Relaxed structures from a DFT study of interstitial C near the interface of Si4O5N2 on Si(001)

They can include metastable forms and reference structures, such as a clean host or a free molecule. Learned potentials proposed many of the starting structures, and made any amorphous part.

A periodic cell (CH6N22O54Si154), relaxed in r2SCAN:
237
Lattice="11.5491 0 0 0 11.5491 0 -0.5436 -0.5228 28.8671" pbc="T T T"
Si 2.112 4.258 0.116
O 10.917 7.35 0.086
O 0.378 11.422 0.324
O 3.272 11.396 0.329
Si 9.363 3.8 0.528
Si 10.28 11.414 0.532
O 5.14 6.072 0.575
Si 4.582 7.596 0.588
Si 4.924 11.288 0.606
Si 5.059 3.339 0.707
Si 2.263 7.627 0.686
C 1.874 5.874 0.829
Si 9.496 7.446 0.961
Si 1.824 11.411 1.139
O 1.767 3.482 1.691
Si 9.512 1.774 1.834
O 5.497 8.086 1.852
Si 5.376 5.24 2
Si 9.542 9.556 1.968
Si 5.408 1.53 2.076
Si 9.366 5.499 2.18
Si 1.793 9.357 2.305
Si 5.494 9.68 2.281
Si 1.741 1.876 2.41
Si 1.686 5.2 2.442
Si 7.511 1.731 3.248
Si 7.346 5.572 3.364
Si 7.586 9.637 3.377
Si 11.243 1.8 3.513
Si 11.336 9.406 3.507
Si 3.669 5.52 3.638
Si 11.236 5.487 3.608
Si 3.683 1.728 3.671
Si 3.634 9.536 3.713
Si 7.462 3.643 4.737
Si 7.463 7.58 4.68
Si 7.533 -0.077 4.801
Si 11.319 11.372 4.825
Si 3.668 7.516 4.914
Si 11.312 7.486 4.868
Si 3.711 3.648 5.019
Si 11.282 3.623 4.994
Si 3.599 11.409 5.044
Si 9.325 3.655 6.246
Si 1.704 7.515 6.22
Si 5.624 7.54 6.194
Si 9.35 7.521 6.157
Si 5.62 11.397 6.219
Si 9.415 11.412 6.207
Si 5.655 3.636 6.278
Si 1.714 3.655 6.285
Si 1.638 11.414 6.27
Si 9.39 9.459 7.533
Si 1.698 1.75 7.644
Si 5.615 1.72 7.623
Si 9.4 1.742 7.617
Si 1.717 5.61 7.608
Si 5.629 5.615 7.574
Si 9.376 5.618 7.569
Si 1.682 9.459 7.557
Si 5.597 9.462 7.564
Si 3.661 1.729 8.939
Si 3.677 5.618 8.935
Si 11.321 5.618 8.944
Si 3.627 9.477 8.883
Si 7.501 9.475 8.942
Si 11.321 9.473 8.912
Si 7.502 1.71 8.995
Si 11.332 1.755 8.978
Si 7.503 5.621 8.982
Si 11.35 -0.181 10.33
Si 3.668 3.659 10.271
Si 7.497 3.66 10.291
Si 11.35 3.679 10.305
Si 3.641 7.584 10.269
Si 7.506 7.57 10.309
Si 11.351 7.577 10.284
Si 3.643 11.36 10.3
Si 7.498 11.357 10.367
Si 1.753 3.646 11.64
Si 9.416 3.631 11.628
Si 5.578 3.671 11.643
Si 9.445 7.6 11.645
Si 5.559 7.652 11.63
Si 1.746 -0.185 11.697
Si 5.538 -0.179 11.69
Si 9.44 -0.172 11.707
Si 1.727 7.554 11.665
Si 9.465 5.603 12.847
Si 5.521 5.683 12.855
Si 5.549 1.747 13.03
Si 1.744 5.577 12.964
Si 1.736 1.745 13.064
Si 9.431 1.751 13.067
Si 1.789 9.456 13.094
Si 5.599 9.511 13.134
Si 9.44 9.483 13.097
Si 7.501 5.77 14.045
Si -0.224 5.433 14.246
Si 3.683 5.662 14.314
Si -0.191 1.705 14.445
Si 7.471 1.717 14.389
Si 3.663 1.806 14.445
Si -0.162 9.422 14.419
Si 3.699 9.452 14.542
Si 7.548 9.621 14.528
Si 7.32 3.853 15.285
Si -0.128 7.357 15.525
Si 7.52 7.544 15.593
Si -0.184 -0.228 15.828
Si 3.738 -0.104 15.824
Si -0.263 3.612 15.83
Si 3.61 3.8 15.755
Si 3.728 7.463 15.874
Si 7.634 -0.017 16.065
Si 9.071 3.858 16.732
Si 5.624 4.44 16.808
Si 9.483 7.081 16.765
Si 5.773 6.794 16.95
Si 1.682 6.873 16.922
Si 1.754 0.184 17.03
H 1.738 1.683 17.037
Si 1.699 4.369 17.062
Si 5.597 -0.043 17.303
N 9.281 5.426 17.396
Si 9.693 -0.021 17.507
O 8.321 2.755 17.764
O 1.38 7.856 18.211
O 5.383 10.109 18.203
N 5.679 1.346 18.416
O 6.061 3.954 18.353
N 9.778 7.626 18.404
O 1.978 3.702 18.543
O 6.272 6.982 18.506
O 9.498 10.233 18.467
O 10.239 1.13 18.582
Si 6.928 2.601 18.605
Si 9.7 5.997 18.931
Si 1.861 -0.051 19.36
O 11.138 5.427 19.424
Si 9.402 8.927 19.415
Si 4.447 9.94 19.545
N 3.581 -0.101 19.603
O 3.435 8.666 19.554
Si 1.825 8.375 19.67
Si 4.568 1.322 19.77
Si 7.138 7.062 19.878
N 1.062 1.482 19.968
Si 1.936 3.036 20.024
N 7.811 8.664 20.002
N 1.202 9.987 20.036
Si 10.885 1.319 20.082
O 7.45 2.328 20.105
N 8.477 5.91 20.103
N 3.509 2.53 20.543
O 1.371 7.095 20.65
O 7.592 -0.288 20.788
Si 0.45 5.701 20.782
O 10.393 9.006 20.75
O 5.435 9.717 20.806
O 10.622 -0.025 20.931
H 6.147 6.839 20.93
O 10.203 2.487 20.989
O 1.333 4.296 20.961
Si 7.041 9.76 21.052
Si 7.091 1.198 21.233
Si -0.081 10.173 21.169
N 5.405 1.171 21.318
Si 9.013 5.648 21.709
Si 3.914 1.62 22.037
N 10.743 5.897 21.973
H 2.934 0.531 22.058
O 8.641 4.165 22.238
Si 9.288 2.688 22.342
O 8.032 1.653 22.473
O 8.108 6.715 22.528
O 7.358 9.305 22.587
O 0.588 10.333 22.645
O 5.668 7.477 23.333
Si 7.259 7.85 23.294
O 4.001 2.054 23.602
H 1.257 4.791 23.606
Si 10.968 6.232 23.647
O 10.166 2.538 23.692
O 10.816 7.822 23.986
Si 1.048 10.891 24.12
H 7.091 4.45 24.245
N 0.879 5.526 24.19
O 2.566 -0.086 24.312
O 3.258 8.156 24.306
O 9.677 5.6 24.415
O 0.091 0.569 24.531
Si 4.737 7.574 24.652
Si 3.631 1.024 24.845
N 7.87 7.791 24.892
Si 10.595 1.697 25.013
N 7.13 5.004 25.089
N 0.906 9.515 25.119
O 4.625 6.087 25.335
Si 8.409 6.122 25.277
Si 10.921 8.795 25.291
O 4.96 0.274 25.376
O 9.818 9.968 25.416
Si 2.221 8.523 25.521
O 9.314 0.972 25.699
Si 1.338 5.572 25.846
N 5.415 8.685 25.777
O 3.057 1.951 26.032
Si 7.098 8.874 26.007
N 7.311 10.6 26.021
O -0.262 2.668 26.107
Si 5.764 5.186 26.096
O 1.83 7.079 26.139
O 2.476 4.473 26.226
Si 8.941 11.05 26.265
Si 5.954 -0.047 26.637
O 10.873 7.923 26.637
N 5.136 3.699 26.691
O 2.983 9.351 26.672
Si 3.444 3.315 26.838
N -0.02 5.275 26.866
N 8.873 6.152 26.908
Si 4.502 9.135 27.148
O 6.486 1.338 27.285
Si -0.17 3.631 27.43
O 6.314 6.03 27.378
Si 10.468 6.523 27.355
O 7.481 8.394 27.519
Si 6.085 2.803 27.892
Si 7.638 6.805 27.912
N 5.092 10.593 27.863
O 9.219 10.984 27.864
O 4.558 7.929 28.197
H 1.253 7.802 28.34
O 7.484 3.433 28.442
O 10.058 3.406 28.351
N 3.095 3.058 28.521

A periodic cell (CH6N22O54Si154), relaxed in r2SCAN:
237
Lattice="11.5491 0 0 0 11.5491 0 -0.5436 -0.5228 28.8671" pbc="T T T"
O 10.956 7.231 0.108
C 3.409 3.538 0.327
O 0.402 11.369 0.335
Si 9.251 3.84 0.422
O 3.295 11.403 0.393
O 5.162 5.986 0.614
Si 10.307 11.427 0.561
Si 4.576 7.497 0.665
Si 4.941 11.252 0.66
Si 5.157 3.23 0.943
Si 9.521 7.434 0.965
Si 2.272 7.544 1.047
Si 1.768 3.579 1.168
Si 1.832 11.358 1.18
Si 9.559 1.813 1.806
O 5.536 8.045 1.862
Si 9.574 9.554 1.969
Si 5.461 5.22 2.077
Si 5.513 1.41 2.22
Si 9.395 5.49 2.161
Si 1.71 5.622 2.281
Si 5.527 9.639 2.303
Si 1.82 9.4 2.396
Si 1.728 1.71 2.495
Si 7.61 1.697 3.305
Si 7.416 5.58 3.4
Si 7.623 9.622 3.393
Si 11.334 9.438 3.546
Si 11.23 1.8 3.551
Si 3.664 5.568 3.59
Si 11.297 5.595 3.552
Si 3.706 1.709 3.711
Si 3.687 9.555 3.764
Si 7.498 7.584 4.712
Si 7.5 3.64 4.753
Si 7.594 11.445 4.843
Si 11.338 3.695 4.927
Si 3.7 7.521 4.931
Si 11.299 7.523 4.901
Si 11.298 11.394 4.872
Si 3.696 3.68 4.975
Si 3.641 11.42 5.103
Si 5.652 3.666 6.247
Si 9.385 3.692 6.222
Si 1.718 7.527 6.222
Si 5.65 7.548 6.214
Si 9.361 7.541 6.204
Si 5.666 11.401 6.25
Si 1.728 3.676 6.274
Si 1.65 11.421 6.283
Si 9.436 11.393 6.275
Si 1.711 1.769 7.638
Si 5.628 1.752 7.612
Si 9.433 1.775 7.61
Si 1.733 5.622 7.61
Si 5.646 5.62 7.581
Si 9.398 5.624 7.585
Si 1.694 9.466 7.567
Si 5.623 9.468 7.587
Si 9.404 9.457 7.595
Si 3.675 1.744 8.932
Si 3.691 5.629 8.937
Si 3.641 9.487 8.888
Si 11.346 9.474 8.939
Si 7.522 1.747 8.979
Si 11.353 1.769 8.982
Si 7.518 5.627 8.99
Si 11.342 5.627 8.953
Si 7.511 9.48 8.978
Si -0.183 -0.167 10.335
Si 3.654 -0.174 10.296
Si -0.183 3.689 10.311
Si 3.68 3.669 10.271
Si 7.51 3.674 10.3
Si -0.179 7.578 10.301
Si 3.653 7.593 10.272
Si 7.516 7.571 10.326
Si 7.51 -0.161 10.361
Si 9.43 3.641 11.631
Si 1.767 3.653 11.643
Si 5.587 3.679 11.645
Si 5.566 7.657 11.636
Si 1.76 -0.174 11.699
Si 5.548 -0.162 11.684
Si 9.451 -0.157 11.704
Si 1.743 7.557 11.673
Si 9.458 7.604 11.652
Si 9.474 5.61 12.852
Si 5.524 5.689 12.858
Si 5.553 1.756 13.03
Si 1.755 5.581 12.968
Si 1.746 1.754 13.067
Si 9.441 1.762 13.066
Si 1.797 9.464 13.093
Si 5.607 9.524 13.127
Si 9.447 9.494 13.09
Si 7.506 5.778 14.041
Si -0.215 5.439 14.246
Si 3.689 5.664 14.317
Si -0.184 1.712 14.443
Si 7.477 1.722 14.383
Si 3.67 1.813 14.447
Si -0.158 9.43 14.415
Si 3.705 9.459 14.535
Si 7.554 9.627 14.52
Si 7.32 3.858 15.274
Si -0.129 7.365 15.521
Si 7.519 7.551 15.587
Si -0.186 -0.22 15.823
Si 3.736 -0.102 15.818
Si -0.258 3.619 15.826
Si 3.613 3.804 15.76
Si 3.728 7.471 15.867
Si 7.638 -0.014 16.054
Si 9.073 3.86 16.715
Si 5.63 4.446 16.802
Si 9.479 7.081 16.758
Si 5.768 6.8 16.939
Si 1.681 6.881 16.914
Si 1.751 0.19 17.022
H 1.741 1.689 17.031
Si 1.699 4.378 17.058
Si 5.6 -0.045 17.285
N 9.268 5.426 17.386
Si 9.688 -0.02 17.501
O 8.327 2.751 17.742
O 1.377 7.865 18.202
O 5.389 10.113 18.195
O 6.074 3.961 18.345
N 5.678 1.358 18.38
N 9.762 7.621 18.398
O 1.969 3.714 18.541
O 6.25 6.991 18.5
O 9.486 10.229 18.452
O 10.232 1.124 18.584
Si 6.934 2.601 18.582
Si 9.675 5.993 18.925
Si 1.854 -0.046 19.349
O 11.114 5.42 19.416
Si 9.386 8.925 19.402
O 3.431 8.672 19.548
Si 4.445 9.946 19.533
N 3.577 -0.095 19.573
Si 4.564 1.332 19.728
Si 1.82 8.38 19.661
Si 7.114 7.065 19.871
N 1.056 1.488 19.961
Si 1.926 3.044 20.02
N 7.798 8.661 19.995
N 1.197 9.992 20.027
Si 10.881 1.318 20.082
O 7.463 2.318 20.077
N 8.445 5.903 20.093
N 3.505 2.532 20.522
O 1.355 7.099 20.637
O 10.381 9.004 20.731
O 7.602 -0.295 20.777
Si 0.425 5.71 20.77
O 5.429 9.727 20.799
O 10.625 -0.025 20.936
H 6.123 6.848 20.924
O 10.2 2.486 20.99
O 1.313 4.306 20.955
Si 7.037 9.761 21.045
Si 7.095 1.194 21.205
Si -0.092 10.162 21.157
N 5.409 1.16 21.263
Si 8.98 5.651 21.7
N 10.706 5.94 21.946
H 2.922 0.517 22.012
Si 3.921 1.589 21.993
O 8.646 4.162 22.242
Si 9.285 2.68 22.343
O 8.019 1.655 22.456
O 8.07 6.71 22.531
O 7.356 9.309 22.581
O 0.564 10.276 22.639
O 5.638 7.524 23.344
Si 7.236 7.861 23.299
O 4.069 1.959 23.563
H 1.279 5.009 23.562
Si 10.902 6.309 23.613
O 10.162 2.5 23.692
O 10.685 7.889 23.962
Si 1.037 10.828 24.107
O 2.565 -0.168 24.247
N 0.802 5.654 24.178
H 7.126 4.416 24.283
O 9.66 5.621 24.408
O 3.234 8.125 24.351
O 0.086 0.513 24.529
Si 4.727 7.577 24.679
Si 3.645 0.924 24.778
N 7.83 7.796 24.906
Si 10.59 1.645 25.006
N 7.15 4.997 25.108
N 0.889 9.46 25.122
O 4.668 6.092 25.346
Si 8.402 6.14 25.279
Si 10.898 8.767 25.317
O 4.932 0.163 25.383
O 9.802 9.924 25.529
Si 2.197 8.475 25.571
O 9.298 0.934 25.684
O 2.545 4.483 25.705
Si 1.331 5.546 25.805
N 5.384 8.664 25.841
O 3.06 1.902 25.905
Si 7.069 8.867 26.043
O -0.266 2.6 26.119
Si 5.788 5.186 26.11
N 7.291 10.589 26.069
O 1.852 7.028 26.226
Si 8.919 11.041 26.313
Si 3.396 3.371 26.507
N 5.098 3.707 26.645
O 10.946 7.819 26.62
Si 5.911 -0.088 26.67
O 2.943 9.347 26.703
N 8.898 6.182 26.898
N 0.063 5.16 26.959
Si 4.449 9.091 27.204
O 6.373 1.331 27.302
Si -0.419 3.551 27.431
O 6.333 6.021 27.403
Si 10.507 6.442 27.368
O 7.468 8.386 27.55
Si 5.909 2.781 27.911
O 9.579 3.578 27.93
Si 7.665 6.798 27.922
N 5.078 10.538 27.912
O 9.204 11.027 27.91
N 2.622 3.304 27.986
O 4.387 7.859 28.239
O 7.226 3.446 28.598
H 1.203 7.213 28.555
O 0.179 2.898 28.793

A periodic cell (CH6N22O54Si154), relaxed in r2SCAN:
237
Lattice="11.5491 0 0 0 11.5491 0 -0.5436 -0.5228 28.8671" pbc="T T T"
Si 2.294 3.393 0.125
O 10.946 7.261 0.157
O 0.387 11.462 0.33
O 3.276 11.455 0.359
Si 10.287 11.46 0.513
Si 9.398 3.819 0.57
O 5.081 6.015 0.59
Si 4.923 11.279 0.643
Si 4.504 7.527 0.678
Si 5.241 3.295 0.768
Si 9.507 7.437 1.007
Si 2.212 7.497 1.11
Si 1.823 11.527 1.168
C 1.7 3.739 1.674
O 5.513 8.072 1.838
Si 9.535 1.792 1.857
Si 5.402 5.229 2.04
Si 9.555 9.583 1.954
Si 5.449 1.492 2.138
Si 9.379 5.512 2.233
Si 1.721 5.451 2.347
Si 5.499 9.663 2.292
Si 1.722 2.045 2.425
Si 1.796 9.484 2.38
Si 7.543 1.736 3.282
Si 7.359 5.597 3.397
Si 7.598 9.652 3.379
Si 11.25 1.815 3.538
Si 11.32 9.473 3.539
Si 3.667 5.604 3.623
Si 11.3 5.611 3.589
Si 3.669 1.743 3.673
Si 3.663 9.58 3.758
Si 7.475 7.61 4.703
Si 7.554 -0.07 4.823
Si 7.47 3.663 4.755
Si 11.312 3.7 4.942
Si 3.696 7.559 4.942
Si 11.302 7.557 4.9
Si 11.31 11.42 4.866
Si 3.697 3.693 4.978
Si 3.63 -0.092 5.076
Si 9.359 3.706 6.226
Si 1.713 7.554 6.228
Si 5.642 7.584 6.223
Si 9.351 7.565 6.189
Si 5.643 11.427 6.245
Si 9.419 11.434 6.244
Si 1.652 -0.108 6.282
Si 1.718 3.689 6.27
Si 5.637 3.679 6.261
Si 1.703 1.787 7.64
Si 5.615 1.767 7.621
Si 9.412 1.792 7.612
Si 1.72 5.638 7.603
Si 5.633 5.642 7.578
Si 9.382 5.647 7.576
Si 1.693 9.49 7.571
Si 5.612 9.498 7.592
Si 9.389 9.49 7.571
Si 3.663 1.758 8.94
Si 3.678 5.642 8.932
Si 11.328 5.642 8.945
Si 3.635 9.505 8.895
Si 11.331 9.497 8.925
Si 7.508 1.759 8.988
Si 11.339 1.784 8.979
Si 7.505 5.644 8.986
Si 7.505 9.505 8.973
Si 3.645 -0.16 10.303
Si 11.353 -0.153 10.333
Si 3.669 3.686 10.274
Si 7.498 3.692 10.302
Si 11.353 3.704 10.309
Si -0.194 7.595 10.287
Si 3.644 7.603 10.269
Si 7.506 7.589 10.317
Si 7.499 -0.148 10.369
Si 1.754 3.665 11.644
Si 5.575 3.695 11.65
Si 9.418 3.653 11.633
Si 9.447 7.612 11.643
Si 5.557 7.667 11.632
Si 1.747 -0.165 11.699
Si 5.539 -0.152 11.693
Si 9.441 -0.147 11.707
Si 1.73 7.564 11.661
Si 9.466 5.622 12.855
Si 5.516 5.705 12.865
Si 5.543 1.769 13.035
Si 1.742 5.594 12.969
Si 1.733 1.762 13.066
Si 9.43 1.771 13.068
Si 1.791 9.463 13.082
Si 5.596 9.526 13.128
Si 9.435 9.496 13.084
Si 7.499 5.788 14.05
Si -0.225 5.443 14.252
Si 3.676 5.68 14.322
Si -0.195 1.714 14.444
Si 7.467 1.733 14.386
Si 3.656 1.817 14.449
Si -0.162 9.416 14.395
Si 3.694 9.457 14.535
Si 7.544 9.622 14.517
Si 7.316 3.869 15.284
Si -0.135 7.368 15.53
Si 7.516 7.555 15.606
Si -0.193 -0.244 15.795
Si 3.718 -0.106 15.816
Si -0.271 3.618 15.833
Si 3.597 3.813 15.754
Si 3.72 7.479 15.888
Si 7.617 -0.02 16.042
Si 9.065 3.866 16.733
Si 5.611 4.45 16.797
Si 9.48 7.086 16.778
Si 1.669 6.892 16.935
Si 1.73 0.166 17.021
H 1.713 1.665 17.043
Si 5.768 6.8 16.961
Si 1.688 4.386 17.059
Si 5.58 -0.059 17.283
N 9.283 5.429 17.412
Si 9.673 -0.058 17.452
O 8.306 2.753 17.751
O 1.352 7.862 18.234
O 5.378 10.102 18.203
O 6.042 3.953 18.34
N 5.649 1.345 18.374
N 9.779 7.629 18.418
O 10.253 1.108 18.484
O 1.966 3.717 18.539
O 6.272 6.954 18.522
O 9.462 10.227 18.452
Si 6.901 2.593 18.569
Si 9.708 5.999 18.945
Si 1.839 -0.062 19.353
O 11.145 5.436 19.446
Si 9.383 8.932 19.418
Si 4.434 9.932 19.54
N 3.559 -0.113 19.576
O 3.415 8.664 19.555
Si 4.54 1.313 19.728
Si 1.806 8.378 19.691
N 1.045 1.486 19.934
Si 7.141 7.041 19.892
Si 10.865 1.327 19.987
Si 1.925 3.034 20.01
N 7.798 8.645 20.009
O 7.407 2.3 20.067
N 8.496 5.91 20.128
N 1.189 9.992 20.078
N 3.495 2.517 20.521
O 1.372 7.094 20.675
O 7.573 -0.322 20.777
O 10.117 2.521 20.797
Si 0.461 5.695 20.801
O 10.362 9.037 20.764
O 5.414 9.694 20.808
O 10.593 0.009 20.876
O 1.339 4.288 20.966
H 6.159 6.81 20.952
Si 7.021 9.731 21.059
Si 7.047 1.163 21.185
Si -0.12 10.212 21.181
N 5.37 1.12 21.269
Si 9.037 5.643 21.732
H 2.881 0.527 22.034
Si 3.896 1.583 22.001
N 10.773 5.876 22.016
Si 9.251 2.651 22.186
O 8.661 4.151 22.235
O 7.977 1.657 22.409
O 8.13 6.695 22.569
O 7.347 9.276 22.596
O 0.482 10.415 22.686
Si 7.265 7.828 23.323
O 10.226 2.31 23.414
O 5.674 7.46 23.373
O 4.05 1.985 23.567
H 1.367 4.823 23.675
Si 11.006 6.183 23.696
O 10.825 7.767 24.05
Si 1.012 10.905 24.166
O 2.545 -0.096 24.297
H 7.163 4.389 24.298
N 0.914 5.494 24.283
O 3.259 8.096 24.341
O 9.713 5.549 24.454
O 0.107 0.583 24.714
Si 4.74 7.52 24.693
Si 3.643 0.987 24.818
Si 10.448 1.645 24.861
N 7.871 7.758 24.928
N 7.182 4.976 25.119
N 0.901 9.49 25.12
O 4.663 6.02 25.344
Si 8.448 6.1 25.304
Si 10.934 8.752 25.342
O 4.936 0.215 25.408
O 9.179 0.878 25.511
Si 2.225 8.517 25.542
O 9.811 9.901 25.46
O 10.741 2.901 25.822
Si 1.414 5.561 25.935
N 5.397 8.596 25.862
O 3.083 1.981 25.95
N 7.282 10.529 26.049
Si 5.818 5.155 26.119
Si 7.08 8.813 26.058
O 1.854 7.089 26.227
Si 8.906 11.009 26.241
O 2.589 4.503 26.305
O 2.978 9.412 26.645
Si 5.937 -0.108 26.665
N 5.225 3.655 26.696
O 10.927 7.89 26.708
Si 3.543 3.284 26.802
N 8.922 6.13 26.937
N 0.068 5.231 26.982
Si -0.404 3.589 27.207
Si 4.453 9.09 27.199
O 6.499 1.274 27.298
O 6.34 6.013 27.408
Si 10.512 6.489 27.421
O 7.497 8.356 27.566
O 0.87 2.675 27.674
O 9.242 -0.479 27.832
Si 6.179 2.761 27.897
Si 7.676 6.768 27.95
N 5.093 10.532 27.906
O 4.302 7.874 28.235
O 7.581 3.407 28.391
O 10.089 3.494 28.401
N 3.33 2.872 28.485
H 1.194 7.181 28.596

A periodic cell (CH6N22O54Si154), relaxed in r2SCAN:
237
Lattice="11.5491 0 0 0 11.5491 0 -0.5436 -0.5228 28.8671" pbc="T T T"
O 10.86 7.257 0.161
O 5.051 6.106 0.336
O 3.289 11.345 0.314
O 0.379 11.387 0.299
Si 9.277 3.848 0.515
Si 10.282 11.409 0.513
Si 5.315 3.095 0.638
Si 4.507 7.611 0.555
Si 4.936 11.27 0.593
Si 2.54 3.569 0.815
Si 9.406 7.436 0.983
Si 2.218 7.836 0.985
Si 1.832 11.437 1.12
Si 5.078 5.118 1.657
Si 9.517 1.794 1.792
O 5.463 8.049 1.802
C 3.229 4.855 1.994
Si 9.524 9.564 1.957
Si 5.481 1.438 2.167
Si 1.81 1.876 2.246
Si 9.172 5.502 2.201
Si 1.675 5.962 2.222
Si 5.507 9.648 2.239
Si 1.782 9.569 2.423
Si 7.564 1.704 3.278
Si 7.056 5.574 3.3
Si 11.31 1.859 3.396
Si 11.233 5.545 3.432
Si 7.574 9.624 3.371
Si 11.292 9.456 3.524
Si 3.658 1.722 3.647
Si 3.684 9.587 3.728
Si 3.273 5.467 3.793
Si 7.386 3.668 4.692
Si 7.415 7.557 4.65
Si 11.298 7.487 4.81
Si 7.55 11.454 4.815
Si 11.318 11.45 4.785
Si 11.309 3.685 4.864
Si 3.716 7.53 4.861
Si 3.585 3.579 5.08
Si 3.63 11.444 5.068
Si 9.321 3.709 6.135
Si 9.335 7.517 6.106
Si 1.712 7.501 6.155
Si 5.623 7.565 6.201
Si 1.633 11.413 6.247
Si 5.639 11.421 6.239
Si 9.436 11.433 6.197
Si 1.624 3.624 6.324
Si 5.598 3.659 6.255
Si 9.372 5.627 7.529
Si 1.676 9.443 7.519
Si 9.395 9.46 7.499
Si 5.59 1.751 7.621
Si 9.389 1.795 7.558
Si 1.702 5.617 7.585
Si 5.609 5.63 7.564
Si 5.594 9.481 7.571
Si 1.645 1.72 7.663
Si 3.632 1.737 8.932
Si 3.658 5.626 8.923
Si 11.309 5.626 8.923
Si 3.612 9.485 8.868
Si 7.511 9.487 8.925
Si 11.319 9.46 8.888
Si 7.5 1.751 8.964
Si 11.285 1.75 8.98
Si 7.499 5.628 8.954
Si 3.627 -0.184 10.29
Si 7.499 -0.168 10.338
Si 3.655 3.667 10.264
Si 7.496 3.681 10.284
Si 11.341 3.686 10.292
Si 3.63 7.591 10.259
Si 7.507 7.578 10.289
Si 11.344 7.576 10.275
Si 11.325 11.357 10.318
Si 9.413 3.641 11.624
Si 1.742 3.652 11.635
Si 5.571 3.679 11.632
Si 9.439 7.602 11.638
Si 5.556 7.656 11.613
Si 1.729 -0.182 11.686
Si 5.536 -0.17 11.67
Si 9.426 -0.173 11.703
Si 1.719 7.556 11.66
Si 9.463 5.61 12.849
Si 5.517 5.691 12.849
Si 5.547 1.752 13.02
Si 1.74 5.582 12.963
Si 1.728 1.748 13.056
Si 9.429 1.755 13.059
Si 1.78 9.459 13.089
Si 5.598 9.516 13.12
Si 9.429 9.482 13.094
Si 7.496 5.773 14.044
Si -0.226 5.44 14.249
Si 3.681 5.666 14.315
Si -0.194 1.707 14.442
Si 7.469 1.719 14.385
Si 3.659 1.806 14.438
Si -0.17 9.425 14.419
Si 3.697 9.453 14.534
Si 7.541 9.616 14.528
Si 7.322 3.856 15.288
Si -0.129 7.362 15.532
Si 7.519 7.54 15.6
Si -0.186 -0.224 15.829
Si 3.736 -0.105 15.821
Si -0.263 3.614 15.828
Si 3.611 3.8 15.754
Si 3.729 7.466 15.88
Si 7.635 -0.019 16.061
Si 9.076 3.858 16.736
Si 5.627 4.433 16.814
Si 9.485 7.076 16.775
Si 1.681 6.875 16.932
Si 1.754 0.174 17.036
Si 5.777 6.787 16.962
H 1.739 1.673 17.051
Si 1.699 4.368 17.064
Si 5.599 -0.05 17.3
N 9.293 5.42 17.413
Si 9.694 -0.019 17.513
O 8.325 2.748 17.761
O 1.377 7.842 18.234
O 5.384 10.1 18.199
N 5.687 1.336 18.416
O 6.066 3.941 18.358
N 9.782 7.624 18.412
O 1.971 3.699 18.547
O 6.291 6.963 18.518
O 9.501 10.233 18.472
O 10.239 1.133 18.589
Si 6.936 2.589 18.608
Si 9.714 5.996 18.948
Si 1.865 -0.06 19.37
Si 9.404 8.926 19.42
O 11.148 5.434 19.46
Si 4.451 9.934 19.543
N 3.587 -0.107 19.6
O 3.438 8.66 19.557
Si 1.829 8.367 19.689
Si 4.576 1.315 19.769
Si 7.154 7.052 19.892
N 1.066 1.475 19.975
Si 1.941 3.03 20.027
N 7.816 8.659 20.009
Si 10.889 1.316 20.09
O 7.467 2.31 20.104
N 8.502 5.909 20.129
N 1.211 9.981 20.062
N 3.515 2.522 20.539
O 1.382 7.091 20.679
O 7.599 -0.301 20.813
Si 0.465 5.694 20.816
O 10.396 8.996 20.757
O 5.437 9.712 20.805
O 10.616 -0.035 20.922
H 6.163 6.829 20.943
O 10.223 2.476 21.02
O 1.352 4.29 20.973
Si 7.041 9.748 21.062
Si 7.103 1.191 21.242
Si -0.087 10.168 21.181
N 5.415 1.17 21.318
Si 9.037 5.636 21.737
H 2.95 0.511 22.049
Si 3.917 1.61 22.033
N 10.774 5.869 22.032
O 8.658 4.151 22.254
Si 9.306 2.676 22.372
O 8.044 1.646 22.484
O 8.115 6.69 22.552
O 7.344 9.276 22.594
O 0.545 10.344 22.671
O 5.65 7.448 23.335
Si 7.243 7.819 23.298
O 3.981 2.054 23.593
O 10.173 2.533 23.733
H 1.406 4.881 23.691
Si 10.983 6.167 23.723
O 10.803 7.752 24.076
Si 1.023 10.888 24.145
O 2.545 -0.095 24.296
H 7.1 4.384 24.29
N 0.887 5.48 24.319
O 3.222 8.107 24.31
O 9.67 5.538 24.459
O 0.102 0.58 24.602
Si 4.71 7.542 24.651
Si 3.595 1.027 24.834
N 7.846 7.755 24.898
Si 10.6 1.71 25.069
N 7.114 4.968 25.114
N 0.882 9.494 25.124
O 4.593 6.049 25.319
Si 8.392 6.093 25.293
Si 10.909 8.771 25.341
O 4.928 0.273 25.358
O 9.81 9.947 25.414
Si 2.207 8.52 25.531
O 9.317 0.963 25.724
N 5.387 8.664 25.771
O 3 1.964 25.999
Si 1.37 5.572 25.976
Si 7.074 8.851 25.994
N 7.305 10.567 25.963
Si 5.729 5.161 26.099
O -0.282 2.689 26.187
O 1.853 7.1 26.239
Si 8.928 11.031 26.254
O 2.479 4.471 26.43
Si 5.971 -0.056 26.572
O 2.972 9.448 26.6
N 5.114 3.666 26.698
O 10.867 7.949 26.732
Si 3.426 3.239 26.93
N 8.854 6.17 26.923
N -0.012 5.309 26.969
O 6.624 1.328 27.1
Si 4.469 9.187 27.113
O 6.278 6.063 27.341
Si 10.435 6.535 27.413
Si -0.277 3.689 27.48
O 7.442 8.406 27.519
Si 6.162 2.74 27.763
N 5.11 10.623 27.837
Si 7.598 6.817 27.907
O 9.189 10.945 27.855
O 4.388 7.999 28.181
O 7.465 3.49 28.35
O 9.919 3.519 28.309
H 1.054 7.488 28.531
N 3.283 2.711 28.58
O 0.841 3.379 28.591
